First-principles data

rev-vdW-DF2 run on rucklidgeite (PbBi2Te4) (R-3m), sheet, 2 layers finished: VBM depth below vacuum = 5.20 eV
HSE06@PBE run on rock-salt strontium oxide, (001) surface, film thickness 15.6 Å finished: VBM depth below vacuum = 4.85 eV